DFT results

GAM gives VFeAs2O8F2 [P-1, no. 2] a formation energy of -1.46 eV per atom. WC gives Li2SrSe2 [P-3m1] a volume of 22.6 Å³ per atom. PET-OMAD-S (machine-learned potential) predicts that Cu2HgSnS3Se [Cm] has a shear modulus (Hill average) of 21.45 GPa, a Young's modulus (Hill average) of 58.20 GPa, a Poisson's ratio (Hill average) of 0.357, a longitudinal speed of sound in a polycrystal of 4.014 km/s, a transverse speed of sound in a polycrystal of 1.894 km/s and an elastic Debye temperature of 227.9 K. PBEsol predicts that Zn2Mn [P4/mmm, no. 123] (remark: not the ground state) has a magnetic moment of 0.90 μB per atom. LAK gives Au2LiF6 [P321, no. 150] (in the LiCu2F6 lattice) a density of states within about 0.2 eV of the Fermi level of 0.379 states/eV per atom. PBEsol gives MoIr2 [P6/mmm] (on the lattice of MoNi2) a density of states within about 0.2 eV of the Fermi level of 0.666 states/eV per atom. mBEEF gives Ga2InZn3Pt8Ti2 [I4/mmm, no. 139] (remark: doubtful: it includes the strain energy of another functional's geometry) a formation energy of -0.72 eV per atom. MACE-MPA-0 (machine-learned potential) predicts that Fe9Al2In [P-3m1] has a volume of 12.6 Å³ per atom.